Simulation summary

Crystal, Space group, Theory, Theoretical VBM–CBM gap [eV]
PbCsClF₂, P4mm, r²SCAN+rVV10, 3.6
In₂MgSe₄, Fd-3m, DD-RSH-CAM with spin-orbit coupling, 2.1